Calculated properties

We ran r2SCAN+rVV10//rev-vdW-DF2 on the reaction Rh(acac)(cod)* → Rh(CH3C(O)CHC(CH2)O)(cod)* + H* on Rh(211) precovered with 4.5 Si per nm² (1.78 nm² cell, acac: acetylacetonate, cod: 1,5-cyclooctadiene) (remark: the same calculation in rev-vdW-DF2 missed its lab check on clean surfaces' barriers; the clean surface was searched harder than the layer; the slab's lower magnetic state isn't used; it binds differently on the clean surface) and found that its TS energy shift, covered minus clean surface, gas-referenced is 0.59 eV.

When the (211) surface of CoAl (Pm-3m) (16.1 Å slab, with a stepped cut in a cell of 4.88 × 7.98 Å) is calculated with r2SCAN, the vacuum work function is 4.69 eV.

We ran HSE06 on r2SCAN geometries on an O atom (bonded to 3 In and 1 Zn; 2.61 Å from the defect) at an O vacancy with one H 4.1 Å away (charge +1; as H on metal; the missing O was bonded to 4 In; the metals nearest to the vacant site are In at 2.2 Å, In at 2.3 Å, In at 2.5 Å, In at 2.7 Å and Zn at 2.9 Å) in a-In-Zn-O (cation ratio In:Zn = 5:1) (remark: such values missed their lab check; a learned potential made the glass) and found that its ¹⁷O quadrupole coupling constant (C_Q) is -1.57 MHz.

We ran LAK ΔSCF on r2SCAN geometries on an Al atom (bonded to 5 O at 1.81 to 1.94 Å; 2.3 Å from the defect's centre; 3.4 Å into the amorphous Al2O3 from the electrode's outer plane) at an O vacancy (3.8 Å into the amorphous Al2O3 from the electrode's outer plane) in a stack of amorphous Al2O3 film with W(110) top and bottom electrodes and 6.2 × 10¹⁴ cm⁻² of extra oxygen (remark: atoms' shifts narrowly missed their lab check; one small model of the interface; the stack has a lower, rebuilt form; includes a wider rearrangement of the stack; a lower structure may be missing; a final state screened by an electron from the metal, up to 1 eV under the poorly screened one; the shift's zero is unsure by a few tenths of an eV; the frozen core made Al's shifts 12% off in test molecules) and found that its Al 2p core-level shift relative to the mean binding energy 3 to 5.5 Å from the metal in defect-free amorphous Al2O3 is 0.55 eV.

We ran DLPNO-CCSD(T)/CBS//B3LYP-D4 plus ωB97M-V/SMD solvation on the reaction in which H2O2 oxidizes the Si-Si bond of the silicon model cluster SiH2(SiH3)-SiH3 in water (1 extra explicit H2O, etchant concentration 1 mol/L, multi-step oxidative route) (remark: this method missed its lab check) and found that its Δ‡G at 25 °C (greatest increase from the reactants or any preceding local minimum) is 149.1 kJ/mol and its lg(k/s⁻¹) per bond from Eyring theory at 25 °C and c(etchant) = 1 mol/L is -13.3.

When the reaction 1/2 F2(g) → F(surface) on F/GaAs(110) with 22.2 F atoms nm⁻² adsorbed on the originally clean surface (simulation cell with a 1.35 nm² cross-section parallel to the surface) is calculated with RPBE//r2SCAN+rVV10 (remark: r2SCAN+rVV10 missed its lab check on metals; a rebuilt layer, which a real surface needn't reach), the integral reaction energy at this coverage, averaged from zero coverage is -2.92 eV and the mean energy change of the reaction on going from 17.7 nm⁻² to this coverage is -2.73 eV.

We ran RPBE on r2SCAN geometries on a chromium substitutional on aluminum in cubic rhodium aluminide (Pm-3m, No. 221) (rich limits from the elemental reference phases or the onset of spontaneous vacancy formation, neglecting secondary compound phases) (remark: not checked against measurements) and found that its solution energy of Cr under Rh-rich conditions, relative to bulk Cr is -0.01 eV and its solution energy of Cr under Al-rich conditions, relative to bulk Cr is 1.57 eV.

We ran HISS on O_i point defect near the interface of a-Al2O3 on a-InGa3Zn2O8 (5.8 Å into the amorphous InGa3Zn2O8 from interface 1, bonded to 1 O at charge +2, bonded to 1 Ga + 2 In + 1 Zn at charge -2, Fermi level at the VBM of amorphous InGa3Zn2O8, against O2 molecules) (remark: one site in one model; the defect moves or rebonds away from this site; not checked against measurements) and found that its ΔEf, charge state 0 is 0.77 eV.

We ran transition-state theory on r2SCAN+rVV10 on one Pd atom on an otherwise adsorbate-free monoclinic HfO2(-111) slab (remark: this method missed its lab check on barriers) and found that its surface-diffusion hop rate per path, lowest-barrier direction, 25 °C is 75 s⁻¹, its surface-diffusion hop rate per path, lowest-barrier direction, 100 °C is 10000 s⁻¹, its surface-diffusion hop rate per path, lowest-barrier direction, 250 °C is 2.9e+06 s⁻¹ and its surface-diffusion hop rate per path, lowest-barrier direction, 400 °C is 6.7e+07 s⁻¹.

When the reaction Si-O + HCl → Si-Cl + H-O of one molecule with one Si-O bond in borosilicate glass with four B to 15 Si (modelled as Si30B8O72) (at one 1.62 Å bond picked for a low transition state, with the attacked Si bonded to 4 O, and the leaving O to 2 Si at an angle of 127° to the bond) is calculated with r2SCAN on r2SCAN+rVV10 geometries (remark: not checked against measurements; the glass is a bond-switching model), the initial-state energy (molecule next to the bond) referenced to the free gas and the bare glass is -0.22 eV.

When Al interstitial in a-La2O3 (q = +3 e, averaged over the simulation cells) is calculated with HSE06 on r2SCAN geometries (remark: not checked against measurements; a learned potential made the glass; may be too low, as a lower state was found; the glass settles at the lowest site, which raises the barrier; a lower path may be missing; a saddle is unconfirmed), the activation barrier for moving 10 Å from the ground-state site is 4.49 eV.

We ran HSE06 on a Ga vacancy near the interface of SiO2 on the polar faces of GaN (1.2 Å into the GaN from interface 2, the N face, (000-1), of GaN against SiO2, at a site bonded to 4 N) (remark: one site in one model; the defect moves or rebonds away from this site; this method missed its lab check) and found that its isotropic part of the 14N hyperfine tensor at the atom with the largest spin, charge state -2 is 38.6 MHz.

When Al(C2H5)3 adsorbed on Al-terminated θ-CuAl2(001) precovered with 6.2 I per nm² (1.46 nm² cell) is calculated with r2SCAN+rVV10//rev-vdW-DF2 (remark: the same calculation in rev-vdW-DF2 missed its lab check on clean surfaces; it binds differently on the clean surface), the shift in adsorption energy vs. the clean surface (positive if weaker) is 0.64 eV.

When the aqueous cleavage of the Si-O bond of Si(NH2)2(OH)-OSiH3 (a cluster model of silicon oxynitride) by HF with H3PO4 (3 further explicit waters, etchant at 1 mol/L, its parts already together, associative path) is calculated with PBE0-D3(BJ)/SMD//B3LYP-D4 (remark: this method missed its lab check; the change with temperature is unreliable; probably overstates the barrier, as another protonated group would leave first), the decadic logarithm of the Eyring–Polanyi rate per bond in s⁻¹ at 80 °C with the pre-formed etchant complex at 1 mol dm⁻³ is 3.2 and the decadic logarithm of the Eyring–Polanyi rate per bond in s⁻¹ at 160 °C with the pre-formed etchant complex at 1 mol dm⁻³ is 4.9.

When initially bare 4H-SiC(11-20), after adsorbing 3.7 S per nm² (1.07 nm² cell) is calculated with rev-vdW-DF2//r2SCAN+rVV10 (remark: r2SCAN+rVV10 missed its lab check on level shifts), the shift of the vacuum level from the unmodified surface, relative to the potential deep in the slab is -0.06 eV.

We ran LAK on r2SCAN geometries on an O atom (bonded to 2 In and 1 Ga; 2.51 Å from the defect) at interstitial H (charge +1; as a hydroxyl; nearest metals Ga at 2.3 Å, Ga at 2.5 Å, Ga at 2.6 Å, Ga at 2.7 Å and Ga at 2.9 Å) in a-In-Ga-O (cation ratio In:Ga = 1:5) (remark: such values missed their lab check; a learned potential made the glass) and found that its ¹⁷O quadrupole coupling constant (C_Q) is 4.65 MHz.

When Ta diffusion along the coincidence interface of Cu(111) with Si-terminated 3C-SiC(111) (coincidence-site match of 13:9 surface cells, θ = 13.9°, SiC strain -1.4%, -1.4%) is calculated with RPBE (remark: the same calculation in r2SCAN missed its lab check; an idealized interface), the diffusion activation energy along [-101], including any defect formation is 2.78 eV, the diffusion activation energy along [1-21], including any defect formation is 2.78 eV, the activation energy in the easiest direction minus the bulk value is 1.02 eV and the minimum Qgb plus segregation energy, relative to lattice diffusion is 0.03 eV.

We ran r2SCAN on interstitial Ni in Ta4N5 (I4/m) (remark: not checked against measurements) and found that its solution energy of Ni relative to bulk Ni is 2.18 eV.

We ran r2SCAN+rVV10 on a free-standing 1H-WSe2 monolayer with one top-face Se monovacancy and a single He atom on the sheet (activated complex for permeation) and found that its calculated Γ–Γ electronic gap with 80 membrane atoms per supercell is 0.73 eV.

We ran B3LYP-D4/C-PCM on the intermediate in the aqueous cleavage of the Si-H bond of SiH2(SiH3)-H (a cluster model of silicon) by F⁻ with NH4⁺ (3 further explicit waters, etchant at 1 mol/L, its parts already together, associative path; at this point: adduct) and found that its Si–H distance to the leaving group is 1.492 Å, its interatomic distance between Si and F in the new bond is 1.966 Å and its entering group–reaction centre–leaving group bond angle is 85 deg.

We ran ωB97X-D3(BJ) on the gas-phase silylation Pt(CH3)2(cod) + SiH2Cl2 → Pt(SiHCl2)(CH3)(cod) + CH4 (cod: 1,5-cyclooctadiene) and found that its molar reaction entropy ΔrS at T = 298 K and p = 1 bar is -23.6 J/(mol K) and its ZPE contribution to the enthalpy of reaction is 1.9 kJ/mol.

When interstitial hafnium in tetragonal Al3 Hf1 (I4/mmm, No. 139) (tetragonal D0_22-ordered, space group I4/mmm (No. 139)) is calculated with RPBE (remark: the same calculation in r2SCAN missed its lab check on diffusion in compounds; its lowest form is Hf on Al's site plus Al interstitial; a lower path may exist), the in-plane migration energy Em (⊥ c) is 1.41 eV, the Ea for diffusion in the a–b plane, formation energy included, stoichiometric material at 300 °C is 3.28 eV, the Em (⊥ c) from the lowest metastable minimum on the path is 0.70 eV, the Em along c is 2.52 eV, the c-axis diffusion activation energy Q, E_f + Em, stoichiometric composition at 300 °C is 4.39 eV and the activation energy for c-axis migration, measured from the lowest-lying metastable configuration on the path is 2.42 eV.

When dissociation of adsorbed SiI3OCH3 into SiI2OCH3* and I* on Si-terminated NbSi2(10-12) is calculated with r2SCAN+rVV10//rev-vdW-DF2 (remark: not checked against measurements), the ΔE of reaction with adsorbates at infinite separation is -1.75 eV.

When a germanium substitutional on bismuth in paraguanajuatite (bismuth(III) selenide) is calculated with r2SCAN+rVV10, the Q_Bader(Ge), q = +1 is 1.00 e and the Q_Bader(Ge), q = -1 is 0.70 e.

We ran RPBE on r2SCAN geometries on Ti migration by the vacancy mechanism in Nb4N3 (I4/mmm) (on Nb's site, paired with a vacancy of Nb) (remark: the same calculation in r2SCAN missed its lab check) and found that its Ea for diffusion at constant cv is 3.24 eV.

We ran LC-ωPBE-D3(BJ)/SMD//B3LYP-D4 with no outer waters on the aqueous equilibrium [Ba(H2O)9]²⁺ + HPO4²⁻ ⇌ [Ba(HPO4)(H2O)7] + 2 H2O (ligand, in any protonation state: phosphate) (remark: the same calculation in ωB97M-V/SMD missed its lab check; the method's mean absolute error on like measurements is 10.4 log units) and found that its log K for binding at 25 °C is 8.6.

We ran r2SCAN on a Ga atom (bonded to 4 O at 1.80 to 1.96 Å) in amorphous mixed oxide of indium, gallium and zinc in the atomic proportions 1:1:2 (quenched, defect-free, sample ID 7) (remark: such values missed their lab check; a learned potential made the glass) and found that its ⁷¹Ga quadrupolar coupling constant C_Q is 22.1 MHz and its EFG asymmetry parameter η is 0.67.

When an O atom (bonded to 3 Ga; 2.96 Å from the defect) at an O vacancy (charge +2; the missing O was bonded to 3 Ga and 1 Zn; nearest metals Ga at 1.9 Å, Ga at 2.3 Å, Zn at 2.5 Å, Ga at 2.8 Å and Ga at 3.0 Å) in a-Ga-Zn-O (cation ratio Ga:Zn = 5:1) is calculated with r2SCAN (remark: such values missed their lab check; a learned potential made the glass; includes a lasting rearrangement of the glass), the ¹⁷O quadrupole coupling constant (C_Q) is 5.90 MHz and the EFG asymmetry parameter η is 0.28.

When gaseous CoFCl(tmeda)⁻ (in loosely held pieces, anion of: chlorofluoro(tetramethylethylenediamine)cobalt) is calculated with ωB97M-V//ωB97X-D3(BJ), the ground-state multiplicity is 3.

We ran r2SCAN+rVV10 on one triplet O2 molecule in amorphous phase of Ta2O5 (at the transition state in the bottleneck of one cell, centered 2.19 Å from the nearest atom of the unperturbed glass, shortest contact O···O 2.29 Å) (remark: a learned potential made the glass; bonds of the glass change; the search can miss sites where the gas takes an electron or reacts; the gas only turns or shifts at the saddle; the top is approximate, as no saddle converged) and found that its highest harmonic frequency of the guest (host atoms fixed) is 1590 cm⁻¹, its rigid-host harmonic frequency ω of guest mode 2 (in descending order of frequency) is 350 cm⁻¹, its 3rd highest guest harmonic frequency in the frozen-host approximation is 200 cm⁻¹, its 4th highest harmonic eigenfrequency of the guest with the glass immobilised is 180 cm⁻¹ and its 5th highest harmonic eigenfrequency of the guest with the glass immobilised is 150 cm⁻¹.

When a Si atom (bonded to 2 H and 2 N) of intact adsorbed SiH2(NEt2)2 on clean Ir(111) (surface concentration Γ = 0.63 nm⁻²) is calculated with r2SCAN ΔSCF on r2SCAN+rVV10 geometries (remark: not checked against measurements; at best metastable, as a reacted form is lower; a charge-transfer final state, so the main line may lie higher), the core-level Si 2p3/2 binding-energy shift (relative to Si bonded to 2 H and 2 N in gaseous SiH2(NEt2)2, after adding the adsorbate-free surface's work function) is 0.22 eV and the final-state (screening) part of the Si 2p3/2 shift (relative to Si bonded to 2 H and 2 N in gaseous SiH2(NEt2)2, after adding the adsorbate-free surface's work function) is -1.71 eV.

We ran vdW-DF2 on acetic acid adsorbed on bare Nb(110) (coverage 0.81 per nm², reacted: split into C2H3O (on Nb) and OH (on Nb), 1 C-O bond opened) (remark: the same calculation in r2SCAN+rVV10 missed its lab check; other products may be lower) and found that its reactive chemisorption energy, gas-phase reference (negative = exothermic) is -3.47 eV.